Calculated properties

The bound B–vacancy pair, with the vacancy on the N site, in MoN (No. 62) was studied in RPBE on rescaled r²SCAN geometries (remark: not checked against measurements), where its common logarithm of the vacancy content per matrix atom that puts half of the B in B–vacancy complexes at 100 °C equals -54.2, its common logarithm of the vacancy content per matrix atom that puts half of the B in B–vacancy complexes at 400 °C equals -30.0 and its common logarithm of the vacancy content per matrix atom that puts half of the B in B–vacancy complexes at 800 °C equals -18.8.

Within r²SCAN+rVV10, the band of the O-H stretch of weakly hydrogen-bonded OH bonded to Si (the lower in wavenumber of 2 such; one mode per cell) at the reacting site before the step Zr-O-H* + HfCl4 → Zr-O-HfCl3* + HCl (earlier: ZrCl4 binds at O-H and loses Cl as HCl, then H2O replaces the grafted group's Cl with OH, releasing HCl (three times)) on α-cristobalite SiO2(101) with 4.9 single silanols per nm² (1.6 nm² cell) (remark: such values missed their lab check in r2SCAN+rVV10) is found to have an ω$_{harm}$ of 3688 cm-1 and a harmonic wavenumber ν̃ of the deuterated analogue (D instead of H) of 2687 cm-1.

the gas-phase protolysis Ti(N(CH3)2)3Cp + CH3OH → Ti(N(CH3)2)3(CH3O) + CpH was studied in transition-state theory with Eckart tunneling on PBE0-D3(BJ)//ωB97X-D3(BJ) (remark: the same calculation in ωB97M-V missed its lab check on rates; part of the path wasn't followed, so the barrier may be higher), where its log10 of the high-pressure-limit rate constant (cm³ molecule⁻¹ s⁻¹) at 100 °C equals -22.4, its log10 of the high-pressure-limit rate constant (cm³ molecule⁻¹ s⁻¹) at 200 °C equals -20.9, its log10 of the high-pressure-limit rate constant (cm³ molecule⁻¹ s⁻¹) at 300 °C equals -19.9 and its log10 of the high-pressure-limit rate constant (cm³ molecule⁻¹ s⁻¹) at 400 °C equals -19.1.

A Cl atom (bonded to Cl, and to Zr of the surface; accepting an H bond from O) of intact adsorbed Cl2 on surface-hydroxylated m-ZrO$_{2}$($\bar{1}$11) (4.5 OH_br/nm²) (at a coverage of 0.75/nm²) was studied in r²SCAN+rVV10 (remark: at best metastable, as a reacted form is lower; a bond of the surface opens), where its bonded Cl–Cl distance equals 2.34 Å, its adsorbate–substrate bond distance d(Cl–Zr) equals 2.90 Å, its H-to-acceptor distance in the hydrogen bond received from oxygen equals 2.39 Å and its z coordinate relative to the highest non-hydrogen atom of the slab without adsorbate equals 1.1 Å.

The vacancy–P complex (V$_\text{Zr}$–P$_\text{Si}$) in ZrSiO$_{4}$ (No. 141) (charge 0, spin 1/2, about C1 symmetry, nucleus: Si with 4 O at 1.60 to 1.70 Å, 1.7 Å from the atom with the most spin) was studied in DD-PBE0 on HSE06 geometries (remark: this charge is never the stable one; the isotropic part lacks core polarization), where its isotropic hyperfine constant a(²⁹Si) equals 32.8 MHz and its A$_{dip}$(²⁹Si) (A∥ = A$_{iso}$ + 2A_dip) equals -1.02 MHz.

The recoil ejection of MoN from the surface of surface obtained by adding 15.2 N atoms per nm² to bare Mo(100) (MoN incl. shared ligands, outward surface-normal kick, 8 Mo-Mo, 3 Mo-N, 2 N-Mo surface bonds, Mo 1.07 Å below the top atom, 0.79 nm² cell, 0 K) was studied in r2SCAN meta-GGA, where its mean Bader charge ⟨q_Mo⟩ of its bonding partners before the recoil equals 0.93 e and its mean Bader charge ⟨q_N⟩ of its bonding partners before the recoil equals -1.24 e.

Within r2SCAN meta-GGA, a Ga atom (bonded to 4 O; 3.65 Å from the defect) at an O vacancy (charge +2; the missing O was bonded to 2 Ga and 2 Zn; nearest metals Ga at 2.2 Å, Zn at 2.4 Å, Zn at 2.5 Å, Ga at 2.6 Å and Ga at 3.2 Å) in gallium zinc oxide (amorphous, 1 Ga per 1 Zn) (remark: not checked against measurements; a learned potential made the glass; without the cell's charged background, about 0.2 eV higher per unit of positive charge; with the core hole its sign may differ) is found to have an initial-state chemical shift of the Ga 1s binding energy from its mean in the defect-free film of 0.64 eV and an initial-state contribution to the Ga 1s binding energy shift, referenced to the same atom with no defect present of 0.30 eV.

Within r²SCAN+rVV10//rev-vdW-DF2, SiH$_{4}$* dissociation to SiH$_{3}$* + H* on the (100) face of Ni-terminated δ-Ni$_{2}$Si, axes chosen so that b < a < c, carrying 13.4 Si per nm² (surface cell area 1.05 nm²) (remark: the same calculation in rev-vdW-DF2 missed its lab check on clean surfaces' barriers; the surface itself rearranges) is found to have an activation energy from the adsorbed reactant of 0.43 eV, a reverse barrier referenced to the products adsorbed separately of 2.26 eV and an energy of the activated complex relative to the reactant in the gas phase of 0.14 eV.

Within HSE06 hybrid DFT, an As dangling bond (back-bonded to two Ga and one In) near the Al$_{2}$O$_{3}$/In$_{0.5}$Ga$_{0.5}$As(110) interface (1.1 Å into the In0.5Ga0.5As from interface 2, the lower (110) face of In0.5Ga0.5As against Al2O3, total charge 0, reaction: As-H + H2O → As-OH + H2) (remark: one path at one site in one model; an end point may not be fully relaxed; the path dips below its start; not checked against measurements) is found to have an E$_{rel}$ of the initial state (ref. charge-neutral passivated site alone and free H$_{2}$O) of -0.08 eV.

the second transition state in the aqueous oxidation of the Si-Si bond of Si(OH)3-SiH2BH3⁻ (a cluster model of boron-doped silicon) by peracetic acid (3 further explicit waters, etchant at 1 mol/L, multistep oxidation; at this point: H transfer) was studied in ωB97M-V/SMD//B3LYP-D4, where its Wiberg bond order between the central Si and the leaving Si equals 0.90, its IAO charge on the central Si atom equals 1.46 e and its IAO partial charge of the leaving silicon atom equals 0.25 e.

the reaction Ti(CH3)2Cp2* + H* → Ti(CH3)2(Cp)* + CpH* on Si-terminated TiSi(210) (axes b < c < a) was studied in r²SCAN+rVV10//rev-vdW-DF2 (remark: the same calculation in rev-vdW-DF2 missed its lab check; the path may rise further; only an estimate, as no saddle converged), where its activation barrier from reactants adsorbed at infinite separation equals 1.46 eV.

the Mo-decorated Σ3(112)/[1$\bar{1}$0] STGB in fcc-Cu (occupying Cu lattice sites, 6.39 solutes per nm²) was studied in PBEsol + Landauer transport (remark: the same calculation in r2SCAN missed its lab check on pure metals' clean boundaries; may not be converged), where its Δγ$_{GB}$ (specific resistance change from the clean GB) equals 0.849 fΩ m², its RA product equals 0.953 fΩ m², its mean electron reflection probability equals 51.8 % and its ballistic Landauer conductance per unit area equals 0.5439 ×10¹⁵ S/m².

Within r²SCAN+rVV10, Zn/Zr co-substituted AlN in the layered hexagonal phase, kept flat, with cation-site fractions of 8.33% and 8.33%, respectively (on a wurtzite-phase (0001) template at +1% epitaxial strain, single quasirandom Al$_{40}$Zn$_{4}$Zr$_{4}$N$_{48}$ supercell) (remark: the same calculation in HSE06 missed its lab check) is found to have a calculated electronic band gap (counting any defect levels) of 2.19 eV.

Ge_i in a-C:H with 36 at.% H (in the 0 charge state, mean over the most stable site of each cell) was studied in DD-PBE0 on r²SCAN geometries (remark: not checked against measurements; the glass is a bond-switching model; the glass settled further in some cells), where its solution energy with a gas-phase Ge atom as reference equals -1.63 eV.

Within r²SCAN on HSE06 geometries, Zn on the Ti site (Zn$_\text{Ti}$) in antiferrodistortive SrTiO$_{3}$ (charge -1, spin 1/2, about C1 symmetry, nucleus: O with 1 Ti at 1.96 Å, 1 Zn at 2.15 Å and 3 Sr at 2.51 to 3.01 Å, with the most spin) (remark: this charge is never the stable one; some of the distortion may be the host's own) is found to have a ¹⁷O C$_{Q}$ of -8.73 MHz and a local spin population from Voronoi analysis of 0.459 electrons.

Within a mean-field microkinetic model on optB88-vdW//rev-vdW-DF2 (worse than guessing on published processes), a thermal ALD process for Mo2N with a MoF5 dose, then a (CH3)2NNH2 dose, on Mo/N-terminated β-Mo2N(001) (doses: 10 Pa for 2 s then 100 Pa for 10 s, with 5 s purges) (remark: this model missed its lab check; the model lacks some of a nitride's states, so a lack of growth may be false; growth from the precursor alone may be false; no growth of Mo2N; that may be false, as this functional puts deposition too far uphill; not yet steady) is found to have a net growth per cycle (GPC) of Mo at 300 °C of 0.00 atoms/nm² and a net growth per cycle (GPC) of N at 300 °C of 0.025 atoms/nm².